First-principles data

niobium ruthenium boride Nb2Ru6B in Fm-3m by rVV10 => calculated VBM–CBM gap 0.0 eV
strontium nickel silicide SrNi3Si2 in P6/mmm by HSE06 => calculated VBM–CBM gap 0.0 eV
NbPt5 intermetallic in P2/m by optPBE-vdW => DOS near EF (about ±0.4 eV) 0.823 states/eV per atom
Pb5SSeTe3 in R3m by MACE-MPA-0 (machine-learned potential) (remark: doubtful: it relaxed to a cell whose proportions differ from the given one's by over 8%) => cell volume per atom 43 A^3/atom
BaAgIn6 intermetallic in P4/mmm by PBEsol => cell volume per atom 27 A^3/atom
3R-MoS2, -0.8% equibiaxial strain in (0001) by GAM => calculated smallest direct gap 1.778 eV
TaNb3Mn2 intermetallic in Fmm2 by PBEsol => net magnetic moment μ 0.1 μ_B/atom
CaPdAl6 intermetallic in P4/mmm by PBEsol => elastic stiffness constant C33 124.0 GPa, elastic stiffness constant C44 42.72 GPa, Voigt-Reuss-Hill Poisson ratio ν_VRH 0.295, polycrystalline P-wave velocity 6.230 km/s, S-wave velocity of the polycrystalline material 3.357 km/s, Debye temperature from elastic wave velocities 417.5 K
AgCuIn2S4 in I-42m by PET-OMat-S (machine-learned potential) => cell volume per atom 23 A^3/atom
zinc titanium oxide Zn2TiO4 in P-3m1 by r2SCAN => min. optical phonon freq. at Γ (imag. as negative) -70.35 cm-1
calcium magnesium sulfide CaMg2S3 in P-3m1 by PBEsol+D3(BJ) => direction-averaged hole mass mh (harmonic mean) 0.498 m_0
La2Ni3Ge in R-3m by PET-OMat-S (machine-learned potential) => formation energy per atom -0.4 eV/atom